With SevenNet-l3i5+D3(BJ) (machine-learned potential), we obtain for TiSnSe4 (P3m1) a shear modulus (Hill average) of 14.35 GPa, a Young's modulus (Hill average) of 37.38 GPa, an elastic constant C11 of 92.80 GPa, an elastic constant C12 of 37.41 GPa, an elastic constant C13 of 15.70 GPa and an elastic constant C33 of 26.00 GPa. With PET-MAD-S 1.6 (machine-learned potential), we obtain for intermetallic HfPdCdZn (No. 47) a shear modulus (Hill average) of 37.04 GPa, a Young's modulus (Hill average) of 100.4 GPa, a highest zone-centre vibration of the computed cell of 186.4 cm⁻¹, a Poisson's ratio (Hill average) of 0.356, a longitudinal speed of sound in a polycrystal of 3.885 km/s and a transverse speed of sound in a polycrystal of 1.839 km/s. With PET-OMat-S+D3(BJ) (machine-learned potential), we obtain for Sn4TeSeS6 (No. 5) ((1+1) SL) (remark: doubtful: it relaxed to a cell whose proportions differ from the given one's by over 8%) a shear modulus (Hill average) of 11.44 GPa, a Young's modulus (Hill average) of 28.35 GPa, a Poisson's ratio (Hill average) of 0.239, a longitudinal speed of sound in a polycrystal of 2.796 km/s, a transverse speed of sound in a polycrystal of 1.637 km/s and an elastic Debye temperature of 177.3 K. Calculations on Cu2OSe (No. 5) with MACE-MPA-0 (machine-learned potential) (remark: doubtful) yield a shear modulus (Hill average) of 9.35 GPa, a Young's modulus (Hill average) of 26.95 GPa, a Poisson's ratio (Hill average) of 0.442, a longitudinal speed of sound in a polycrystal of 3.856 km/s, a transverse speed of sound in a polycrystal of 1.248 km/s and an elastic Debye temperature of 170.2 K. Calculations on intermetallic Co2PtCu (No. 10) with EAM (force field) yield a shear modulus (Hill average) of 53.64 GPa, a Young's modulus (Hill average) of 146.4 GPa, a highest zone-centre vibration of the computed cell of 283.8 cm⁻¹, a Poisson's ratio (Hill average) of 0.365, a longitudinal speed of sound in a polycrystal of 4.380 km/s and a transverse speed of sound in a polycrystal of 2.018 km/s. With PET-MAD-S 1.6+D3(BJ) (machine-learned potential), we obtain for In3Ga3P2As2Sb2 (No. 25) ((1+1) SL) a shear modulus (Hill average) of 30.38 GPa, a Young's modulus (Hill average) of 77.79 GPa, a Poisson's ratio (Hill average) of 0.280, a Vickers hardness (empirical estimate) of 4.588 GPa, a longitudinal speed of sound in a polycrystal of 4.320 km/s and a transverse speed of sound in a polycrystal of 2.387 km/s. Calculations on CdHgSSe (No. 16) ((2+2) SL) with PET-MAD-S 1.6 (machine-learned potential) yield a shear modulus (Hill average) of 13.88 GPa, a Young's modulus (Hill average) of 38.23 GPa, a Poisson's ratio (Hill average) of 0.377, a longitudinal speed of sound in a polycrystal of 3.315 km/s, a transverse speed of sound in a polycrystal of 1.473 km/s and an elastic Debye temperature of 163.9 K. With MACE-MPA-0 (machine-learned potential), we obtain for ZrAlFe4 (Pmma) (2 + 2 superlattice) a shear modulus (Hill average) of 66.57 GPa, a Young's modulus (Hill average) of 174.7 GPa, a Poisson's ratio (Hill average) of 0.312, a longitudinal speed of sound in a polycrystal of 5.911 km/s, a transverse speed of sound in a polycrystal of 3.092 km/s and an elastic Debye temperature of 431.6 K. With Stillinger-Weber (force field), we obtain for Cd3ZnS2Te2 (No. 6) a shear modulus (Hill average) of 25.93 GPa, a Young's modulus (Hill average) of 67.30 GPa, a highest zone-centre vibration of the computed cell of 391.6 cm⁻¹, a Poisson's ratio (Hill average) of 0.298, a longitudinal speed of sound in a polycrystal of 4.068 km/s and a transverse speed of sound in a polycrystal of 2.183 km/s. With MACE-MPA-0 (machine-learned potential), we obtain for LiBiTiSnO6 (No. 146) ((1+1) SL) a shear modulus (Hill average) of 51.75 GPa, a Young's modulus (Hill average) of 134.2 GPa, an elastic constant C11 of 199.5 GPa, an elastic constant C12 of 92.92 GPa, an elastic constant C13 of 60.65 GPa and an elastic constant C33 of 170.5 GPa. Calculations on Cu2TlInSe2S2 (No. 5) ((1+1) SL) with PET-OMat-S (machine-learned potential) yield a shear modulus (Hill average) of 20.52 GPa, a Young's modulus (Hill average) of 54.59 GPa, a highest zone-centre vibration of the computed cell of 273.0 cm⁻¹, a Poisson's ratio (Hill average) of 0.330, a longitudinal speed of sound in a polycrystal of 3.749 km/s and a transverse speed of sound in a polycrystal of 1.888 km/s. Calculations on WMoSe2S2 (P3m1) (4 + 4 superlattice) with GFN1-xTB (tight binding) (remark: doubtful: it relaxed to a cell whose proportions differ from the given one's by over 8%) yield a shear modulus (Hill average) of 31.51 GPa, a Young's modulus (Hill average) of 79.29 GPa and a Poisson's ratio (Hill average) of 0.258. With MACE-MPA-0 (machine-learned potential), we obtain for YTaSiGe (No. 7) ((2+2) SL) a shear modulus (Hill average) of 71.26 GPa, a Young's modulus (Hill average) of 181.8 GPa, a Poisson's ratio (Hill average) of 0.276, a longitudinal speed of sound in a polycrystal of 5.273 km/s, a transverse speed of sound in a polycrystal of 2.934 km/s and an elastic Debye temperature of 367.3 K. Calculations on intermetallic NiCuIn (No. 156) with PET-OMat-S (machine-learned potential) yield a shear modulus (Hill average) of 16.28 GPa, a Young's modulus (Hill average) of 46.20 GPa, an elastic constant C11 of 100.8 GPa, an elastic constant C12 of 78.80 GPa, an elastic constant C13 of 93.48 GPa and an elastic constant C33 of 164.9 GPa. With PET-OMat-S (machine-learned potential), we obtain for Cd2Hg2Zn2Se3S3 (Pc) (2 + 2 superlattice) a shear modulus (Hill average) of 18.33 GPa and a Young's modulus (Hill average) of 48.98 GPa. Calculations on intermetallic CoRh (No. 129) ((2+2) SL) with PET-OMat-S (machine-learned potential) yield a shear modulus (Hill average) of 115.9 GPa, a Young's modulus (Hill average) of 284.4 GPa, a Poisson's ratio (Hill average) of 0.227, a longitudinal speed of sound in a polycrystal of 5.546 km/s, a transverse speed of sound in a polycrystal of 3.295 km/s and an elastic Debye temperature of 466.9 K.